First-principles data

| Compound | Symmetry | Method | ΔEf [eV/atom] |
|---|---|---|---|
| O6SrTa3 | Immm | DFT-r2SCAN | -2.9 |
| full-Heusler GaRu2V | - | DFT-r2SCAN | -0.6 |
| brannerite-type cadmium metavanadate | C2/m | r2SCAN+D4 | -2.3 |
| BiCdFO2 | Pnma | r2SCAN+rVV10 | -1.7 |